Task: estimate the DFT-PBEsol result for antimony atoms randomly occupying aluminum lattice sites in Al₃Sc [Pm-3m] (12.0 per 100 lattice sites, or 16% of the Al sites).
Answer: shortest distance from Sb to the nearest Sb 2.92 Å, shortest distance from Sb to the nearest Sc 2.83 Å, shortest distance from Sb to the nearest Al 2.81 Å, shortest distance from Sc to the nearest Sc 3.98 Å, shortest distance from Sc to the nearest Al 2.81 Å and shortest distance from Al to the nearest Al 2.72 Å